spinel nickel germanate by PBEsol+SOC → largest single-site spin moment (m_max) 1.542 Bohr magnetons, maximum magnitude of the site-projected orbital moment 0.143 Bohr magnetons [experimental value: ordered moment 2.2 μB (cubic, for Ni, 4.2 K)]
Ti4AgAl3 intermetallic in Pmmm by PBEsol → ρ(300 K) 29 μΩ·cm